DFT results

* MoPt [Pmma]: r²SCAN E_f -0.35 eV per atom